Computed values

Compound & Space group & System & Theory & Remark & Result \\
\hline
brookite titanium(IV) oxide & - & conduction electrons & HSE06 with spin–orbit coupling & - & thermopower S with 1e+18 carriers/cm³ at 900 K -704 uV/K; thermopower S with 1e+19 carriers/cm³ at 900 K -506 uV/K; thermopower S with 1e+20 carriers/cm³ at 900 K -309 uV/K; thermopower S with 1e+21 carriers/cm³ at 900 K -126 uV/K \\
matlockite-type barium chlorofluoride & - & p-type carriers & HSE06 with spin–orbit coupling & - & thermopower S with 1e+18 carriers/cm³ at 900 K 844 uV/K; thermopower S with 1e+19 carriers/cm³ at 900 K 646 uV/K; thermopower S with 1e+20 carriers/cm³ at 900 K 448 uV/K; thermopower S with 1e+21 carriers/cm³ at 900 K 256 uV/K \\
spinel trigermanium tetranitride & - & p-type carriers & r2SCAN with spin–orbit coupling & - & thermopower S with 1e+18 carriers/cm³ at 900 K 875 uV/K; thermopower S with 1e+19 carriers/cm³ at 900 K 677 uV/K; thermopower S with 1e+20 carriers/cm³ at 900 K 478 uV/K; thermopower S with 1e+21 carriers/cm³ at 900 K 280 uV/K \\
SrY2S4 & Cmcm & electrons & r2SCAN with spin–orbit coupling & - & thermopower S with 1e+18 carriers/cm³ at 900 K -587 uV/K; thermopower S with 1e+19 carriers/cm³ at 900 K -389 uV/K; thermopower S with 1e+20 carriers/cm³ at 900 K -201 uV/K; thermopower S with 1e+21 carriers/cm³ at 900 K -58 uV/K \\
arsenopyrite-type cobalt diantimonide & - & p-type carriers & HSE06 with spin–orbit coupling & - & thermopower S with 1e+18 carriers/cm³ at 900 K 4 uV/K; thermopower S with 1e+19 carriers/cm³ at 900 K 5 uV/K; thermopower S with 1e+20 carriers/cm³ at 900 K 16 uV/K; thermopower S with 1e+21 carriers/cm³ at 900 K 60 uV/K \\
orthorhombic HfPtSi & Pnma & conduction electrons & r2SCAN with spin–orbit coupling & The undoped crystal's own electrons and holes change the coefficient by 10 μV/K or more up to 10²⁰ per cm³ at 300 K, up to 10²⁰ at 600 K and up to 10²¹ at 900 K, and the second set's often at heavier doping and lower temperature too. Those values hang on the overlap, and on giving electrons and holes the same relaxation time. HSE06 gives these bands no gap & thermopower S with 1e+18 carriers/cm³ at 900 K -19 uV/K; thermopower S with 1e+19 carriers/cm³ at 900 K -20 uV/K; thermopower S with 1e+20 carriers/cm³ at 900 K -30 uV/K; thermopower S with 1e+21 carriers/cm³ at 900 K -73 uV/K \\
rhombohedral Cd₅SeS₄ & R3m & conduction electrons & HSE06 with spin–orbit coupling & - & thermopower S with 1e+18 carriers/cm³ at 900 K -408 uV/K; thermopower S with 1e+19 carriers/cm³ at 900 K -218 uV/K; thermopower S with 1e+20 carriers/cm³ at 900 K -76 uV/K \\
tetragonal lithium aluminum ditelluride & I4̄2d & p-type carriers & r2SCAN with spin–orbit coupling & - & thermopower S with 1e+18 carriers/cm³ at 900 K 681 uV/K; thermopower S with 1e+19 carriers/cm³ at 900 K 483 uV/K; thermopower S with 1e+20 carriers/cm³ at 900 K 293 uV/K; thermopower S with 1e+21 carriers/cm³ at 900 K 129 uV/K \\
triclinic TeS & P1 & p-type carriers & r2SCAN with spin–orbit coupling & The undoped crystal's own electrons and holes change the coefficient by 10 μV/K or more up to 10¹⁸ per cm³ at 900 K, and the second set's often at heavier doping and lower temperature too. Those values hang on the gap, and on giving electrons and holes the same relaxation time. r2SCAN usually makes a gap too narrow. HSE06 gives these bands a gap of 1.33 eV & thermopower S with 1e+18 carriers/cm³ at 900 K 575 uV/K; thermopower S with 1e+19 carriers/cm³ at 900 K 498 uV/K; thermopower S with 1e+20 carriers/cm³ at 900 K 305 uV/K; thermopower S with 1e+21 carriers/cm³ at 900 K 126 uV/K \\
monoclinic Ba₃B₆O₁₁F₂ & P2₁ & conduction electrons & r2SCAN with spin–orbit coupling & - & thermopower S with 1e+18 carriers/cm³ at 900 K -596 uV/K; thermopower S with 1e+19 carriers/cm³ at 900 K -399 uV/K; thermopower S with 1e+20 carriers/cm³ at 900 K -210 uV/K; thermopower S with 1e+21 carriers/cm³ at 900 K -71 uV/K \\
trigonal dipotassium hexafluorotitanate & P3̄m1 & conduction electrons & HSE06 with spin–orbit coupling & The electrons are so heavy that they may hop rather than move in bands, which the calculation assumes & thermopower S with 1e+18 carriers/cm³ at 900 K -922 uV/K; thermopower S with 1e+19 carriers/cm³ at 900 K -723 uV/K; thermopower S with 1e+20 carriers/cm³ at 900 K -525 uV/K; thermopower S with 1e+21 carriers/cm³ at 900 K -325 uV/K \\
orthorhombic gallium orthotantalate & Cmmm & conduction electrons & HSE06 with spin–orbit coupling & - & thermopower S with 1e+18 carriers/cm³ at 900 K -620 uV/K; thermopower S with 1e+19 carriers/cm³ at 900 K -423 uV/K; thermopower S with 1e+20 carriers/cm³ at 900 K -235 uV/K; thermopower S with 1e+21 carriers/cm³ at 900 K -104 uV/K \\
orthorhombic CaY₂F₈ & Fmm2 & conduction electrons & r2SCAN with spin–orbit coupling & - & thermopower S with 1e+18 carriers/cm³ at 900 K -586 uV/K; thermopower S with 1e+19 carriers/cm³ at 900 K -389 uV/K; thermopower S with 1e+20 carriers/cm³ at 900 K -203 uV/K; thermopower S with 1e+21 carriers/cm³ at 900 K -85 uV/K \\
tetragonal PZT 75/25 & I4mm & p-type carriers & r2SCAN with spin–orbit coupling & - & thermopower S with 1e+18 carriers/cm³ at 900 K 654 uV/K; thermopower S with 1e+19 carriers/cm³ at 900 K 456 uV/K; thermopower S with 1e+20 carriers/cm³ at 900 K 263 uV/K; thermopower S with 1e+21 carriers/cm³ at 900 K 108 uV/K \\
CaCu4P2 & P42/mnm & holes & r2SCAN with spin–orbit coupling & The undoped crystal's own electrons and holes change the coefficient by 10 μV/K or more up to 10²¹ per cm³ at 300 K, up to 10²¹ at 600 K and up to 10²¹ at 900 K, and the second set's often at heavier doping and lower temperature too. Those values, of which some even have their sign reversed, hang on the overlap, and on giving electrons and holes the same relaxation time. r2SCAN can close a real gap & thermopower S with 1e+18 carriers/cm³ at 900 K -16 uV/K; thermopower S with 1e+19 carriers/cm³ at 900 K -16 uV/K; thermopower S with 1e+20 carriers/cm³ at 900 K -15 uV/K; thermopower S with 1e+21 carriers/cm³ at 900 K -13 uV/K \\
orthorhombic plumbous sulfate & Pnma & p-type carriers & HSE06 with spin–orbit coupling & - & thermopower S with 1e+18 carriers/cm³ at 900 K 776 uV/K; thermopower S with 1e+19 carriers/cm³ at 900 K 578 uV/K; thermopower S with 1e+20 carriers/cm³ at 900 K 381 uV/K; thermopower S with 1e+21 carriers/cm³ at 900 K 195 uV/K \\
tetragonal Ba₄HfTi₃O₁₂ & I4mm & conduction electrons & r2SCAN with spin–orbit coupling & - & thermopower S with 1e+18 carriers/cm³ at 900 K -706 uV/K; thermopower S with 1e+19 carriers/cm³ at 900 K -508 uV/K; thermopower S with 1e+20 carriers/cm³ at 900 K -315 uV/K; thermopower S with 1e+21 carriers/cm³ at 900 K -154 uV/K \\
triclinic PtSi₃P₂ & P1 & conduction electrons & HSE06 with spin–orbit coupling & - & thermopower S with 1e+18 carriers/cm³ at 900 K -546 uV/K; thermopower S with 1e+19 carriers/cm³ at 900 K -361 uV/K; thermopower S with 1e+20 carriers/cm³ at 900 K -198 uV/K; thermopower S with 1e+21 carriers/cm³ at 900 K -101 uV/K \\
monoclinic Ba₆TeSe₃S₂ & C2/m & conduction electrons & HSE06 with spin–orbit coupling & - & thermopower S with 1e+18 carriers/cm³ at 900 K -636 uV/K; thermopower S with 1e+19 carriers/cm³ at 900 K -438 uV/K; thermopower S with 1e+20 carriers/cm³ at 900 K -244 uV/K; thermopower S with 1e+21 carriers/cm³ at 900 K -84 uV/K \\
tetragonal Na₂HgO₂ & I4/mmm & conduction electrons & HSE06 with spin–orbit coupling & - & thermopower S with 1e+18 carriers/cm³ at 900 K -703 uV/K; thermopower S with 1e+19 carriers/cm³ at 900 K -505 uV/K; thermopower S with 1e+20 carriers/cm³ at 900 K -306 uV/K; thermopower S with 1e+21 carriers/cm³ at 900 K -113 uV/K \\
orthorhombic MgHg₂Se₂S & Cmc2₁ & p-type carriers & r2SCAN with spin–orbit coupling & The undoped crystal's own electrons and holes change the coefficient by 10 μV/K or more up to 10¹⁸ per cm³ at 900 K, and the second set's often at heavier doping and lower temperature too. Those values hang on the gap, and on giving electrons and holes the same relaxation time. r2SCAN usually makes a gap too narrow. HSE06 gives these bands a gap of 1.21 eV & thermopower S with 1e+18 carriers/cm³ at 900 K 201 uV/K; thermopower S with 1e+19 carriers/cm³ at 900 K 496 uV/K; thermopower S with 1e+20 carriers/cm³ at 900 K 312 uV/K; thermopower S with 1e+21 carriers/cm³ at 900 K 148 uV/K \\
orthorhombic Ca₃Ga₂As₄ & Pnnm & conduction electrons & HSE06 with spin–orbit coupling & - & thermopower S with 1e+18 carriers/cm³ at 900 K -535 uV/K; thermopower S with 1e+19 carriers/cm³ at 900 K -383 uV/K; thermopower S with 1e+20 carriers/cm³ at 900 K -210 uV/K; thermopower S with 1e+21 carriers/cm³ at 900 K -50 uV/K \\
stillwellite-type strontium boroarsenate & - & conduction electrons & r2SCAN with spin–orbit coupling & - & thermopower S with 1e+18 carriers/cm³ at 900 K -557 uV/K; thermopower S with 1e+19 carriers/cm³ at 900 K -360 uV/K; thermopower S with 1e+20 carriers/cm³ at 900 K -175 uV/K \\
trigonal BaSr₂MgSi₂O₈ & P3̄m1 & p-type carriers & r2SCAN with spin–orbit coupling & - & thermopower S with 1e+18 carriers/cm³ at 900 K 861 uV/K; thermopower S with 1e+19 carriers/cm³ at 900 K 662 uV/K; thermopower S with 1e+20 carriers/cm³ at 900 K 464 uV/K; thermopower S with 1e+21 carriers/cm³ at 900 K 267 uV/K \\